Simulation summary

scheelite-type NaNdW₂O₈ (I-4) / Boltzmann equation in r²SCAN / share of the lattice thermal conductivity that is tunnelling between modes at 300 K by the Boltzmann equation in r2SCAN 14.48 % / ratio of the best direction's lattice thermal conductivity to the worst's at 300 K by the Boltzmann equation in r2SCAN 1.28 / lattice thermal conductivity in r2SCAN at 300 K in the worst direction 1.79 W/(m K) / mean width of the phonons, as a share of their frequency, at 300 K by the Boltzmann equation in r2SCAN 3.23 % / mean lattice thermal conductivity at 300 K by the Boltzmann equation in r2SCAN 2.13 W/(m K)
BaZn2O3 (Immm), gap: HSE06, wavelength: 589, thickness: 500 / r²SCAN with independent particles and HSE06's gap, at 589 nm / refractive index at 589 nm, if that lies below the direct gap 2.046 / birefringence at 589 nm, if that lies below the direct gap 0.009
Ca1 Gd4 N4 O1 (I4/m) / Boltzmann equation in r²SCAN / mean width of the phonons, as a share of their frequency, in r2SCAN at 300 K 2.2 %
wolframite-type InVO4 (P2/c) / the Bethe-Salpeter equation for an X-ray absorption spectrum (on r²SCAN's bands) (remark: at one of O's 2 sites) / cross-section at the first peak of the O K edge by the Bethe-Salpeter equation 2.21 Mb
Mo3 Ti1 (Immm) / r²SCAN / density 8.93 g/cm³ / energy above competing phases 7 meV/atom / cohesive energy 5.53 eV/atom / states at Fermi level 0.63 per eV per atom
Cd3Ni3(AsO4)4 (P21/c) / r²SCAN+U / volume 12.9 Å³ per atom
SmScSe3 (Pnma), temperature: 300, grain: 50 / r²SCAN / lattice thermal conductivity along c at 300 K by the Boltzmann equation in r2SCAN 1.32 W/(m K) / share of the lattice thermal conductivity in r2SCAN at 300 K that is left in grains of 50 nm 74.5 %
chalcopyrite CuGaTe₂ (I-42d) / r²SCAN / electronic permittivity by r2SCAN 11.71 [expt.: electronic permittivity 8 (298 K, from refractive index squared)]